Simulation summary

## monoclinic Ti4In2Sn5Ge in Cm
TM results
remark: doubtful: it includes the strain energy of another functional's geometry
formation enthalpy: -0.33 eV atom⁻¹

## bcc V
DFT (PBEsol) results
C44: 20.53 GPa
ν_H: 0.416
polycrystalline longitudinal elastic wave velocity v_l: 6.122 km/s
isotropic aggregate V_S: 2.320 km/s
elastic Debye temperature θ_D: 333.6 K
measured: C44 = 43.2 GPa (cubic, single crystal, 300 K), Poisson's ratio = 0.36 (bcc), longitudinal speed of sound = 6 km/s (polycrystal, 293 K), transverse speed of sound = 2774 m/s (293 K), Debye temperature = 380 K (calorimetric, low-temperature limit)

## Si5Ge3C2 in Cm, at 12 GPa
DFT (PBEsol) results
D(E) averaged from about 0.2 eV below to about 0.2 eV above E_F: 0.110 states/eV per atom

## triclinic C28F14S2 in P-1
HSE06+D3 results
calculated bandgap: 2.28 eV